F on Si's site in diamond cubic Si in Fd-3m (neutral, 1 unpaired electron, F relaxed off the site, like an interstitial beside a vacancy) was studied in HSE06 (partly with r2SCAN force constants) + T-matrix (remark: not checked against measurements; leaves out scattering by the defect's spin or reorientation; rough, as its spin state depends on the k-points; rough, as an atom is too loosely held to be harmonic), where its first (lowest) phonon-scattering resonance frequency, from phase shifts, whether sharp or broad equals 2.1 THz.

Mn replacing Ga (Mn_Ga) in rhombohedral indium gallium zinc oxide in #160 (ordered structure, neutral defect, 4 unpaired electrons, defect concentration 1 × 10²⁰ cm⁻³, directionally averaged) was studied in PBEsol (partly with r2SCAN force constants) + T-matrix and Boltzmann transport (remark: the same calculation in r2SCAN missed its lab check; leaves out scattering by the defect's spin or reorientation; the real, disordered material conducts heat much less well; probably a little high, from the phonon mesh), where its lattice thermal conductivity reduction at room temperature equals 3.2 % and its excess thermal resistivity at room temperature equals 1.4 m K/kW.

The band of the symmetric Ru-C stretch of CH bonded to two C and Ru (one mode per cell) at the reacting site before the step O-Ru(C5H5)* + H2O → O-Ru(OH)* + CpH (earlier: RuCp2 binds at O-H and loses Cp as CpH) on OH-terminated α-cristobalite SiO2(101) with 4.9 single Si-OH groups per nm² (1.6 nm² surface cell) was studied in r2SCAN+rVV10 (remark: not checked against measurements; less sure, as it couples to atoms that were held), where its IR band intensity per simulation cell (electric field along the surface normal) equals 7.7 km/mol.

Within HISS, the Ti-H pair (Ti_Hf–H_i) in monoclinic hafnium oxide (μ_tot(q = 0) = 1 μB, μ_tot(q = -1) = 0 μB, q = 0 in a metastable atomic configuration) (remark: one charge is never the lowest (negative U); this method missed its lab check) is found to have a (1-/0) charge transition level above the VBM of 5.36 eV and a (1-/0) charge transition level below the CBM of 1.22 eV.

Ga-Sn-Zn-O in the amorphous phase, cation composition Ga:Sn:Zn = 1:2:4 was studied in DFT-r2SCAN (remark: a learned potential made the glass; not checked against measurements), where its average effective electron mass equals 0.243 m0 and its optical dielectric constant equals 4.08.

An ordered monolayer of the phosphonic acid C12H24F3O3P (R-PO(OH)2 → RPO3H* + H*, R = 12,12,12-trifluorododecyl, H* on a surface anion) on clean AlN(10-10) (packing density 2.59 molecules/nm², 2 per supercell) was studied in BEEF-vdW on rev-vdW-DF2 geometries (remark: not checked against measurements; protons moved, so the layer isn't quite the equation's product), where its energy of reaction per attached molecule starting from the unfunctionalised substrate and the gas (negative if downhill) equals -6.96 eV.

Within HSE06 (partly with r2SCAN force constants) + T-matrix, Cu on Al's site in α-Al2O3 in R-3c (neutral, 2 unpaired electrons) (remark: not checked against measurements; leaves out scattering by the defect's spin or reorientation) is found to have a first (lowest) phonon-scattering resonance frequency, from phase shifts, whether sharp or broad of 11 THz.

Within RPBE, Pd diffusion along the (10-11)[1-210] symmetric tilt grain boundary in hcp Ru (remark: the same calculation in r2SCAN missed its lab check) is found to have a ΔE for moving the solute from its most stable bulk Ru site to the segregation site (negative = downhill) of -0.14 eV.